Simulation summary

compound; case; theory; remark; mean nearest-neighbor distance of Zr [Å]; displacement of Zr from the lattice site [Å]; mean nearest-neighbor distance of the replaced atom in the undoped host [Å]
cubic SrTiO₃ (Pm-3m) containing 1.0×10²¹ cm⁻³ substitutional Zr on Ti sites (6.25% site fraction); periodic array of neutral dopants, at the undoped r2SCAN lattice, site symmetry m-3m; DFT (r2SCAN); "not checked against measurements; forms that distort the whole host were lower"; 2.036; 0.00; 1.953